Calculated properties

When gaseous Sn(SH)4 (name: tetrakis(sulfanyl)tin) is calculated with G0W0@ωB97X-D3(BJ)//ωB97X-D3(BJ) (remark: not checked against measurements), the ionisation energy of occupied level 2, counted from the highest, degenerate levels grouped is 10.4 eV, the ionisation energy of occupied level 3, counted from the highest, degenerate levels grouped is 11.3 eV, the ionisation energy of occupied level 4, counted from the highest, degenerate levels grouped is 11.9 eV, the ionisation energy of occupied level 5, counted from the highest, degenerate levels grouped is 13.7 eV, the ionisation energy of occupied level 6, counted from the highest, degenerate levels grouped is 14.0 eV and the ionisation energy of occupied level 7, counted from the highest, degenerate levels grouped is 15.0 eV. When Fe_Ga-In_Ga in wurtzite GaN (charge 0, spin 5/2, about Cs symmetry, nucleus: Ga with 4 N at 1.94 to 1.95 Å, 3.24 Å from the atom with the most spin, mean of 2 alike) is calculated with HSE06 (remark: the isotropic part lacks core polarization), the gallium-69 hyperfine parameter along the principal axis of weakest coupling is 4.94 MHz, the ⁶⁹Ga principal hyperfine coupling constant (second largest in magnitude) is 5.66 MHz and the principal value of A(⁶⁹Ga) with the greatest magnitude is 8.04 MHz.